Ga4PAs2Sb (Amm2)
functional: PET-OMAD-S (machine-learned potential)
VRH shear modulus G: 35.86 GPa
isotropic Young's modulus in the Voigt–Reuss–Hill (VRH) scheme: 89.97 GPa
Poisson's ratio (Hill): 0.254
Vickers hardness predicted by an empirical model: 5.415 GPa
longitudinal wave velocity of the polycrystalline aggregate: 4.596 km/s
aggregate shear-wave velocity V_S: 2.638 km/s

Sr2AuP (R-3m)
functional: PET-OMAD-S (machine-learned potential)
VRH shear modulus G: 21.16 GPa
isotropic Young's modulus in the Voigt–Reuss–Hill (VRH) scheme: 52.56 GPa
total energy with respect to the Fm-3m structure: 61.74 meV per atom
Poisson's ratio (Hill): 0.242
longitudinal wave velocity of the polycrystalline aggregate: 3.345 km/s
aggregate shear-wave velocity V_S: 1.951 km/s

Hf3N (P6322)
functional: PET-OMat-S (machine-learned potential)
VRH shear modulus G: 74.01 GPa
isotropic Young's modulus in the Voigt–Reuss–Hill (VRH) scheme: 188.7 GPa
elastic constant C11: 226.9 GPa
elastic constant C12: 102.5 GPa
elastic constant C13: 84.71 GPa
elastic constant C33: 259.8 GPa

HgCd4STe4 (R3m)
functional: PBEsol
VRH shear modulus G: 14.13 GPa
isotropic Young's modulus in the Voigt–Reuss–Hill (VRH) scheme: 38.26 GPa
elastic constant C11: 66.04 GPa
elastic constant C12: 33.77 GPa
elastic constant C13: 30.14 GPa
elastic constant C33: 71.88 GPa